Simulation summary

With rev-vdW-DF2, we obtain for an ordered monolayer of the sulfonic acid C4H10O3S (R-SO3H → RSO3* + H*, R = butyl, H* on a surface anion) on hexagonal La2O3, clean (0001) surface (packing density 3.74 molecules/nm², 2 per supercell) (remark: this kind of calculation missed its lab check; such tilts were far too large; includes a rearrangement of the surface) a mean chain tilt from the substrate normal of 28.5 °.

Calculations on an ordered monolayer of the thiol C11H22S (R-SH → RS* + H*, R = undec-10-enyl, H* on a surface anion) on bare GaN(10-10) surface (packing density 2.43 molecules/nm², 2 per supercell) with rev-vdW-DF2 (remark: this kind of calculation missed its lab check; such tilts were far too large) yield a mean chain tilt from the substrate normal of 66 °.

With rev-vdW-DF2, we obtain for an ordered monolayer of the thiol C11H22S (R-SH → RS* + ½ H2, R = undec-10-enyl) on bare Ag(111) (5.56 molecules per nm², 2 per cell) (remark: this kind of calculation missed its lab check; without the metal adatoms that real thiolates bind; such tilts were far too large) a mean chain tilt from the substrate normal of 23 °.

Calculations on an ordered monolayer of the carboxylic acid C8H8O2 (R-COOH → RCOO* + ½ H2, R = benzyl) on bare Cu(100) (5.26 molecules per nm², 2 per cell) with rev-vdW-DF2 (remark: this kind of calculation missed its lab check; such tilts were far too large) yield a mean chain tilt from the substrate normal of 21.5 °.

With rev-vdW-DF2, we obtain for an ordered monolayer of the phosphonic acid C12H24F3O3P (R-PO(OH)2 → RPO3H* + ½ H2, R = 12,12,12-trifluorododecyl) on bare TiN(100) (4.48 molecules per nm², 2 per cell) (remark: this kind of calculation missed its lab check; such tilts were far too large) a mean chain tilt from the substrate normal of 38.5 °.

Calculations on an ordered monolayer of the amine C18H39N (R-NH2 → RNH2*, R = octadecyl) on pristine Ru(0001) (packing density 4.54 molecules/nm², 2 per supercell) with rev-vdW-DF2 (remark: this kind of calculation missed its lab check; such tilts were far too large) yield a mean chain tilt from the substrate normal of 38.5 °.